Computed values

Crystal & Symmetry & System & Theory & Remark & Result \\
\hline
PtAl$_{2}$ & Fm$\bar{3}$m, #225 & bound P–vacancy pair, with the vacancy on the Pt site,, P coordination: 8 Al, incl. E$_{f}$(V_Pt) vs. elemental Pt, P source: PH$_{3}$, H$_{2}$ released & PBEsol on rescaled r2SCAN geometries & not checked against measurements & energy of solution ΔE$_{sol}$ (ZPE not included) 1.01 eV; solution energy including r2SCAN zero-point energy 0.81 eV \\
an extra Ni atom in organosilicate glass (SiCOH) with one methyl group to each Si & - & charge +2, Fermi level at mid-gap, mean over cells' lowest sites & r2SCAN meta-GGA & not checked against measurements; the glass is a bond-switching model & E$_{sol}$ vs. bulk Ni 5.02 eV; solution energy relative to a free Ni atom 0.43 eV \\
AuAl$_{2}$ & Fm$\bar{3}$m, #225 & bound He–vacancy pair, with the vacancy on the Al site,, He in an Al vacancy surrounded by 7 Al and 6 Au, vacancy creation included, He supplied as gas, removed Al to pure Al & RPBE on rescaled r2SCAN geometries & not checked against measurements; a site further from the vacancy may bind it more & energy of solution ΔE$_{sol}$ (ZPE not included) 2.60 eV; solution energy including r2SCAN zero-point energy 2.68 eV \\
Pd$_{2}$Si & P$\bar{6}$2m, #189 & point defect Mn$_{i}$ & r2SCAN meta-GGA & not checked against measurements & Mn defect formation energy (reference: elemental bulk Mn) 0.19 eV \\